First-principles data

baddeleyite-type hafnium dioxide, C$_{\mathrm{O}}$-In$_{\mathrm{Hf}}$ complex, charge +3, on the O site with 3 Hf at 2.04 to 2.14 Å, atom: C with 3 O at 1.40 to 1.45 Å, 1 In at 2.15 Å and 2 Hf at 2.77 to 2.82 Å, part of the defect by r²SCAN ΔSCF (remark: such values missed their lab check) → core-level C 1s binding-energy shift (relative to interstitial C at charge +4) -3.14 eV, initial-state part of the C 1s shift (relative to interstitial C at charge +4) -2.36 eV, final-state (screening) part of the C 1s shift (relative to interstitial C at charge +4) -0.78 eV
clean surface of Al$_{2}$O$_{3}$ in the amorphous phase, C atom (in C5H7O2; bonded to O and 2 C; one of 2 alike) of reacted acetylacetone (enol) (split into C5H7O2 (on Al) and H (on O)), θ = 0.90 nm⁻² by PBEsol ΔSCF on r²SCAN+rVV10 geometries (remark: not checked against measurements; one small patch, and a learned potential made the glass; other products may be lower; less sure, as electrons probably drifted into a level that the hole pulls down) → core-level C 1s binding-energy shift (relative to C bonded to O and 2 C in gaseous Hacac, C-O 1.25 Å, C-C 1.43 to 1.50 Å) 0.34 eV
amorphous SiO2 with 4.1 OH per nm², C atom (in C3H9OSi; bonded to 3 H and Si) of the adsorbed product of the step O-H* + SiHMe(OEt)2 → O-SiHMe(OEt)* + EtOH, coverage 0.69 per nm² by PBEsol ΔSCF on r²SCAN+rVV10 geometries (remark: not checked against measurements; one small patch, and a learned potential made the glass; the surface is metastable, as it has a lower form; the product may have lower forms) → core-level C 1s binding-energy shift (relative to C bonded to 3 H and Si in gaseous SiHMe(OEt)2) -0.08 eV
(OH + H)/Si(100)-(2×1) (one pair per dimer, all OH on one side of the row), C atom (bonded to 2 H, N and C; one of 4 alike) of intact adsorbed Hf(NEtMe)4, θ = 0.42 nm⁻² by HSE06 ΔSCF on r²SCAN+rVV10 geometries (remark: not checked against measurements; the surface is metastable, as it has a lower form; at best metastable, as a reacted form is lower) → core-level C 1s binding-energy shift (relative to C bonded to 2 H, N and C in gaseous Hf(NEtMe)4) -0.75 eV